Simulation summary

Compound & Space group & System & Functional & Remark & Result \\
\hline
gas-phase reaction GaMe2(acac) → GaMe2 + acac & - & acac: acetylacetonato & ωB97M(2)//PBE0-D3(BJ) & not checked against measurements & bond dissociation enthalpy at 298 K 463.1 kJ/mol \\
W_Ga + H near the interface of amorphous SiO₂ on amorphous InGaZnO₄ & - & 2.7 Å from interface 1 on the amorphous InGaZnO₄ side & DFT-HSE06 & one site in one model & net spin moment (charge state 0) 2 μB; largest Hirshfeld spin of one atom, on W (charge state 0) 1.50 μB \\
acetic acid adsorbed on hydroxylated wurtzite ZnO(0001), with 5.6 bridging OH per nm² & - & coverage 0.92 per nm², reacted: split into C2H3O2 (on Zn) and H (on O), 1 O-H bond opened & rev-vdW-DF2//r²SCAN+rVV10 & not checked against measurements; the slab has an unscreened polarization field; other products may be lower & reactive adsorption energy from the gas (negative if exothermic) -1.97 eV \\
4H-silicon carbide & - & N(C)-N(C), 4H polytype, charge 0, Cs symmetry, local vibrational mode: the 2nd highest of 2, in a phonon gap & DFT-r2SCAN & its lab check passed, but had no case like this & harmonic wavenumber 667 cm-1; harmonic wavenumber (¹⁵N in place of ¹⁴N at both of the defect's N) 654 cm-1; harmonic wavenumber (³⁰Si in place of ²⁸Si at a Si 1.86 Å from the defect's N) 665 cm-1 \\
amorphous In-Ga-Zn-O (In:Ga:Zn = 5:1:6) & - & Ga atom (bonded to 4 O at 1.79 to 1.90 Å), melt-quench model no. 2, without defects & DFT-r2SCAN & such values missed their lab check; a learned potential made the glass & quadrupole coupling C_Q of ⁷¹Ga 19.1 MHz; field-gradient asymmetry η 0.76 \\
amorphous InGaZnO₄ cooled from the melt at 270 K/ps & - & O atom (bonded to 3 Ga; 1.82 Å from the defect) at interstitial H (charge -1; as a hydroxyl; nearest metals Ga at 2.2 Å, Ga at 2.3 Å, Ga at 2.6 Å, Zn at 2.7 Å and Ga at 2.8 Å) & DFT-r2SCAN & such values missed their lab check; a learned potential made the glass; metals trap two of the electrons, and in HSE06 such forms are almost never as stable as charge +1; includes a lasting rearrangement of the glass & quadrupole coupling C_Q of ¹⁷O 4.28 MHz; field-gradient asymmetry η 0.60 \\
amorphous Si₃₆N₂₂C₂₈H₅₄ (SiCN:H, [H] = 39 at.%) & - & reaction Si-CH3 + H2 → Si-H + CH4 of one molecule with one Si-CH3 bond, at one 1.88 Å bond picked as typical, with the attacked Si bonded to 4 C, and the leaving C to 3 H and 1 Si at angles of 107°, 113° and 115° to the bond, before the molecule comes & r²SCAN+rVV10 & the glass is a bond-switching model & Bader charge of the attacked Si 2.78 e; Bader charge of the leaving C -0.73 e \\
B20 cobalt monosilicide & P2₁3 & r2SCAN-relaxed structure & DFT-PBEsol & - & ballistic conductance per area (across the (001) plane) 0.0742 ×10¹⁵ S/m²; ballistic conductance per area (across the (110) plane) 0.0749 ×10¹⁵ S/m²; ballistic conductance per area (across the (111) plane) 0.0767 ×10¹⁵ S/m² \\
Nb₃Au₂ & I4/mmm & r2SCAN-relaxed structure & PBEsol + Boltzmann transport with a constant relaxation time & the same calculation in r2SCAN missed its lab check on Hall coefficients for a constant mean free path & ordinary weak-field Hall coefficient at 295 K (negative if electron-like) (field along a) 2.62 ×10⁻¹⁰ m³/C; ordinary weak-field Hall coefficient at 295 K (negative if electron-like) (field along c) 1.85 ×10⁻¹⁰ m³/C; ordinary weak-field Hall coefficient at 295 K (negative if electron-like) (averaged over directions) 2.36 ×10⁻¹⁰ m³/C \\
LaIr₃Ge₂ & P6/mmm & r2SCAN-relaxed structure & LAK + Boltzmann transport with a constant relaxation time & the same calculation in r2SCAN missed its lab check on Hall coefficients for a constant mean free path; so anisotropic that a polycrystal's value can lie far from the mean & ordinary weak-field Hall coefficient at 295 K (negative if electron-like) (field along a) 1.29 ×10⁻¹⁰ m³/C; ordinary weak-field Hall coefficient at 295 K (negative if electron-like) (field along c) -11.7 ×10⁻¹⁰ m³/C; ordinary weak-field Hall coefficient at 295 K (negative if electron-like) (averaged over directions) -3.04 ×10⁻¹⁰ m³/C \\
atomic Cl adsorbed on α-cristobalite SiO2(101) with 4.9 single silanols per nm² & - & coverage of 0.61 × 10¹⁴ cm⁻² & r²SCAN+rVV10 & this method missed its lab check & adsorption energy (negative if bound) -0.48 eV; adsorption energy (against half a free Cl2 molecule) 0.83 eV \\
slab model of the orthorhombic Pca21 ZrO₂ (011) surface (free-standing, 8 cation layers) & - & polar c axis, -3% in-plane biaxial strain, 1 OH⁻ on the P+ face and 1 H⁺ on the P− face per 36 Å² & r²SCAN on r²SCAN+rVV10 geometries & not checked against measurements; it may have no barrier to the lower form; sensitive to the arrangement of H; only metastable & vacuum level at the polarization's positive face minus that at its negative face 1.03 eV \\
the reaction TiCl4* + Si* → TiCl3* + SiCl* on Si-terminated C54-TiSi2(111) & - & - & harmonic transition-state theory on rev-vdW-DF2 & this method missed its lab check on barriers & log10 of the backward rate constant in s⁻¹ (300 °C, per site at unit coverages) 6.1 \\
isolated neutral Ga–Se atom pair & - & most stable electronic state found, E = 0 for the dissociated atoms & scalar-relativistic MP2 & not checked against measurements & interaction energy (1.8 Å apart) -1.378 eV; interaction energy (2 Å apart) -3.054 eV \\
the aqueous cleavage of the Si-O bond of Si(CH3)2(OH)-OSi(OH)3 (a cluster model of a low-k organosilicate) by acid hydrolysis with H3O⁺ & - & 3 further explicit waters, etchant at 1 mol/L, associative path & PBE0-D3(BJ)/SMD//B3LYP-D4 & this method missed its lab check; in ωB97M-V/SMD it lies below a neighboring minimum, so is no barrier from that side; probably too high, as the hydronium must stay beside the bond & Gibbs energy of the first transition state relative to the separated reactants (Si-O forms and H transfer, 25 °C) 86.3 kJ/mol \\
the reaction BH2Cl* → BH2* + Cl* on Mo(321) & - & - & harmonic transition-state theory on RPBE//rev-vdW-DF2 & - & log10 of the forward rate constant in s⁻¹ (200 °C) 12.8; log10 of the forward rate constant in s⁻¹ (300 °C) 12.9; log10 of the forward rate constant in s⁻¹ (400 °C) 12.9; log10 of the backward rate constant in s⁻¹ (300 °C, per site at unit coverages) -0.9; log10 of the reaction probability per collision from the gas (300 °C) 0.0 \\
a Ge dangling bond (backed by two Ge and one O) near the interface of GeO2 on Ge(001) & - & 0.9 Å into the Ge from interface 1, total charge 0, reaction: Ge-H + HF → Ge-F + H2 & DFT-HSE06 & one path at one site in one model; not checked against measurements & forward barrier 1.74 eV; reverse barrier 1.69 eV; reaction energy (final less initial state) 0.05 eV \\
scandium trialuminide & Pm3̄m & free-standing (111) slab, 1.18 nm thick,, 5 atomic planes, ordered array of 3.5 F adatoms per nm² on the upper surface, at 300 K, current flow in the [101̄] direction & PBEsol on rescaled r²SCAN geometries & not checked against measurements & ballistic conductance per width 4.81 G₀/nm; ballistic conductance per cross-sectional area 0.317 ×10¹⁵ S/m²; ratio to the bulk's ballistic conductance per area 0.550; ratio to the bulk's conductivity (at the same constant relaxation time) 0.228; ratio to the clean film's ballistic conductance (along the same crystal direction) 0.907 \\
gas-phase reaction e + SeO₂Br → SeOBr + O⁺ + 2e & - & - & B2GP-PLYP-D3(BJ)//ωB97X-D3(BJ) & not checked against measurements & thermochemical threshold energy at 0 K 16.09 eV \\
the gas-phase reaction In(NEtMe) → In(NHMe) + C2H4 & - & - & ωB97M-V//PBE0-D3(BJ) & not checked against measurements & reaction enthalpy at 298 K 82.7 kJ/mol; Gibbs energy of reaction at 298 K and 1 bar 34 kJ/mol; Gibbs energy of reaction at 500 K and 1 bar 0.0 kJ/mol; Gibbs energy of reaction at 700 K and 1 bar -34 kJ/mol \\
OH-terminated amorphous Ta₂O₅ (4.7 OH nm⁻²) & - & HfCl4 adsorbed, surface cell area 1.27 nm² & transition-state theory on ωB97M-V//r²SCAN+rVV10 & not checked against measurements; one patch of a glass that a learned potential made; the slab has a lower form & Arrhenius activation energy of molecular desorption (250 °C) 2.25 eV; log10 of the rate constant of molecular desorption in s⁻¹ (150 °C) -8.9; log10 of the rate constant of molecular desorption in s⁻¹ (250 °C) -3.8; log10 of the rate constant of molecular desorption in s⁻¹ (350 °C) -0.3; log10 of the rate constant of molecular desorption in s⁻¹ (450 °C) 2.2 \\
Cu(111) with an adatom & - & reaction CuCl2* + pyridine(g) → CuCl2(py)* (py = pyridine) at the added Cu atom (originally bonded to 3 Cu), 1.37 nm² supercell & RPBE//r²SCAN+rVV10 & not checked against measurements; a state may be metastable & reaction energy of the ligand's uptake 0.08 eV \\
Sc,Ta-codoped polar orthorhombic HfO₂ (Pca2₁) with 3.12% Sc and 3.12% Ta on the cation sites & - & unstressed, one Hf₃₀ScTaO₆₄ special quasi-random structure, single-domain, long axis labelled 1, positive 3 along the polarization relative to the fluorite parent phase & DFT-HSE06 & not checked against measurements & piezoelectric constant d33 -1.6 pm/V; piezoelectric constant d31 -4.2 pm/V; piezoelectric constant d32 -1.5 pm/V; piezoelectric constant d15 -3.6 pm/V; piezoelectric constant d24 5.5 pm/V; piezoelectric constant d33,f of a clamped film (along c) -3.14 pm/V \\
Ag_3 cluster on the clean GaAs(110) surface & - & most favorable adsorption geometry found, cluster unreacted with the surface & rev-vdW-DF2 & the same calculation in r2SCAN+rVV10 missed its lab check; the program warned about an electronic state & binding energy per atom against isolated adatoms (positive if bound) 0.42 eV; energy to detach one atom as an isolated adatom 0.41 eV; energy per atom relative to the bulk metal 0.73 eV; binding energy per atom against free atoms (positive if bound) 2.04 eV \\